When Nb2AlC MAX phase in P63/mmc (+2.4% uniaxial strain along [0001]) is calculated with PBEsol, the volume per atom is 14.5 Å³/atom.